ωB97M-V//ωB97X-D3(BJ) gives the gas-phase dissociative ionization e⁻ + BMeF → BMe⁺ + F + 2 e⁻ (remark: not checked against measurements) a thermochemical threshold energy at 0 K of 14.67 eV.
ωB97M-V//ωB97X-D3(BJ) predicts that the gas-phase dissociative ionization e⁻ + TiCpCl → TiCl + Cp⁺ + 2 e⁻ (remark: not checked against measurements; unsure, as CCSD(T) disagrees) has a thermochemical threshold energy at 0 K of 12.91 eV.
r2SCAN-D4//ωB97X-D3(BJ) gives dissociative electron capture by Y(NH₂)₃ in the gas phase giving Y(NH₂)₂ + NH₂⁻ (remark: not checked against measurements) a thermochemical threshold energy at 0 K of 3.46 eV.
PBE0-D3(BJ)//ωB97X-D3(BJ) gives the gas-phase dissociative electron attachment e⁻ + CoMe(CO) → Co(CO)⁻ + CH3 (remark: not checked against measurements) a thermochemical threshold energy at 0 K of 1.99 eV.